Calculated properties

## Ag2Hg2P2Se5S3 (P1, no. 1)
r2SCAN+SOC results
remark: doubtful: it includes the strain energy of another functional's geometry
enthalpy of mixing ΔH_mix from the Pc end members AgHgPS4 and AgHgPSe4: 2.025 meV per atom